Simulation summary

At the r2SCAN meta-GGA level, skutterudite Sn$_{3}$Ir$_{2}$S$_{3}$ shows a distance to the next valence band of 0.62 eV.
According to r2SCAN meta-GGA, NaLiGa$_{2}$Si$_{4}$O$_{12}$ (No. 5) has a distance to the next valence band of 0.07 eV.
According to r2SCAN meta-GGA, the samarium terbium erbium nitride SmTbEr$_{2}$N$_{4}$ (No. 10) has a distance to the next valence band of 0.00 eV.
At the r2SCAN+rVV10 level, the potassium strontium protactinium sulfide K$_{3}$Sr$_{2}$PaS$_{6}$ (No. 12) shows a distance to the next valence band of 0.14 eV.
According to r2SCAN meta-GGA, the barium silver bismuth oxide Ba$_{3}$AgBiO$_{6}$ (No. 167) has a distance to the next valence band of 0.00 eV.
According to r2SCAN+rVV10, K2PrCl5 (Pnma) has a distance to the next valence band of 0.00 eV.
At the r2SCAN+rVV10 level, C$_{12}$H$_{8}$INO$_{2}$ (No. 43) shows a distance to the next valence band of 0.00 eV.
At the r2SCAN meta-GGA level, Ba$_{3}$P$_{6}$O$_{6}$N$_{8}$ (No. 147) shows a distance to the next valence band of 0.78 eV.
According to r2SCAN+rVV10, the strontium gallium phosphide Sr$_{3}$Ga$_{2}$P$_{4}$ (No. 58) has a distance to the next valence band of 0.15 eV.
At the r2SCAN+rVV10 level, AuSCl5 (P21/c) shows a distance to the next valence band of 0.00 eV.
According to r2SCAN meta-GGA, the calcium yttrium silver sulfide Ca$_{3}$Y$_{3}$AgS$_{8}$ (No. 166) has a distance to the next valence band of 0.54 eV.
According to r2SCAN meta-GGA, Ba$_{2}$Mg$_{2}$B$_{2}$TeO$_{10}$ (No. 64) has a distance to the next valence band of 0.00 eV.
According to r2SCAN+rVV10, the rubidium yttrium sulfide RbYS$_{2}$ (No. 166) has a distance to the next valence band of 0.00 eV.
At the r2SCAN+rVV10 level, the potassium sodium palladium telluride KNaPdTe$_{2}$ (No. 36) shows a distance to the next valence band of 0.00 eV.
At the r2SCAN meta-GGA level, NaZrO(PO4) (C2/c) shows a distance to the next valence band of 0.25 eV.
According to r2SCAN meta-GGA, the strontium protactinium neptunium oxide Sr$_{2}$PaNpO$_{8}$ (No. 10) has a distance to the next valence band of 0.05 eV.
According to r2SCAN meta-GGA, RbCdAsF$_{6}$ (No. 149) has a distance to the next valence band of 2.09 eV.
According to r2SCAN meta-GGA, ZrTiPd$_{2}$Sn$_{2}$ intermetallic (No. 6) has a distance to the next valence band of 0.00 eV.
At the r2SCAN meta-GGA level, sulvanite Cu$_{3}$NbSe$_{4}$ (No. 215) shows a distance to the next valence band of 0.00 eV.
According to r2SCAN+rVV10, the rubidium potassium silver oxide Rb$_{2}$KAgO$_{2}$ (No. 58) has a distance to the next valence band of 0.00 eV.
At the r2SCAN meta-GGA level, the gallium aluminum sulfide GaAlS$_{3}$ (No. 62) shows a distance to the next valence band of 0.02 eV.
According to r2SCAN+rVV10, C$_{22}$H$_{26}$N$_{4}$O$_{4}$ (No. 2) has a distance to the next valence band of 0.09 eV.
According to r2SCAN meta-GGA, Ba3GaO4F (I4/mcm) has a distance to the next valence band of 0.00 eV.
According to r2SCAN meta-GGA, Li$_{8}$As$_{2}$Se (No. 71) has a distance to the next valence band of 0.08 eV.